AlB2P2As in I-4m2
functional: r2SCAN-L
m_h* (harmonic average over directions): 0.304 mₑ

RbNaCa2P2 in P4mm
functional: optB88-vdW
m_h* (harmonic average over directions): 0.758 mₑ

Zn2GaPN4 in I-4
functional: optPBE-vdW
m_h* (harmonic average over directions): 1.047 mₑ
Voigt–Reuss–Hill shear modulus: 100.6 GPa
Young's modulus (Voigt–Reuss–Hill average): 253.2 GPa
elastic stiffness constant C11: 265.0 GPa
elastic stiffness constant C12: 119.7 GPa

Cs2CaClI3 in Immm
functional: r2SCAN
remark: doubtful
m_h* (harmonic average over directions): 1.599 mₑ

AgZn2AlTe4 in I-42m
functional: optPBE-vdW
m_h* (harmonic average over directions): 0.203 mₑ
Voigt–Reuss–Hill shear modulus: 18.20 GPa
Young's modulus (Voigt–Reuss–Hill average): 47.68 GPa
elastic stiffness constant C11: 57.59 GPa
elastic stiffness constant C12: 33.31 GPa

Mg6SO3Se2 in P1
functional: r2SCAN
m_h* (harmonic average over directions): 1.007 mₑ
highest zone-center phonon frequency of the computed cell: 550.0 cm⁻¹
energy relative to the composition-weighted average of Mg3S2Se and Mg3O2Se in their Cc forms: 43.23 meV atom⁻¹

MgGeO3 in R32
functional: mBJ
remark: doubtful
m_h* (harmonic average over directions): 3.735 mₑ

Rb3AuI2 in I4/mmm
functional: r2SCAN
remark: doubtful
m_h* (harmonic average over directions): 2.073 mₑ

Mg4P6As12S in I-43m
functional: r2SCAN
m_h* (harmonic average over directions): 0.697 mₑ

Mg2Cd3Se3S2 in Cm
functional: PBEsol
m_h* (harmonic average over directions): 0.369 mₑ
Voigt–Reuss–Hill shear modulus: 16.09 GPa
Young's modulus (Voigt–Reuss–Hill average): 43.86 GPa
highest zone-center phonon frequency of the computed cell: 339.6 cm⁻¹
energy relative to the composition-weighted average of Mg2Cd3Se5 and Mg2Cd3S5 in their Cm forms: 4.849 meV atom⁻¹
isotropic Poisson ratio (VRH): 0.363

GaVO4 in F-43m
functional: PBEsol+U
remark: doubtful
m_h* (harmonic average over directions): 2.721 mₑ

Li2RbPSe3S in Cm
functional: PBEsol
m_h* (harmonic average over directions): 1.073 mₑ
Voigt–Reuss–Hill shear modulus: 12.94 GPa
Young's modulus (Voigt–Reuss–Hill average): 33.29 GPa
highest zone-center phonon frequency of the computed cell: 513.1 cm⁻¹
energy relative to the composition-weighted average of Li2RbPS4 and Li2RbPSe4 in their I-42m forms: 2.312 meV atom⁻¹
isotropic Poisson ratio (VRH): 0.286

AgSr2LaSe4 in P2/m
functional: PBEsol
m_h* (harmonic average over directions): 0.519 mₑ
Voigt–Reuss–Hill shear modulus: 22.44 GPa
Young's modulus (Voigt–Reuss–Hill average): 58.92 GPa
isotropic Poisson ratio (VRH): 0.313
longitudinal sound speed in the polycrystalline material: 3.854 km/s

NaMgRhH6 in F-43m
functional: AM05
m_h* (harmonic average over directions): 0.722 mₑ
Voigt–Reuss–Hill shear modulus: 34.14 GPa
Young's modulus (Voigt–Reuss–Hill average): 83.94 GPa
elastic stiffness constant C11: 98.82 GPa
elastic stiffness constant C12: 28.08 GPa

Be2SiGeP3Sb in P1
functional: SCAN+rVV10
m_h* (harmonic average over directions): 0.232 mₑ
energy relative to the composition-weighted average of Be2Ge2P3Sb and Be2Si2P3Sb in their C2 forms: 0.398 meV atom⁻¹

ScAgO2 in P63/mmc, +1% biaxial strain in the (0001) plane, other dimensions held
functional: r2SCAN
m_h* (harmonic average over directions): 1.839 mₑ
energy difference ΔE with respect to the unstrained lattice: 1.885 meV atom⁻¹
avg. in-plane stress (+ = tension): 2.765 GPa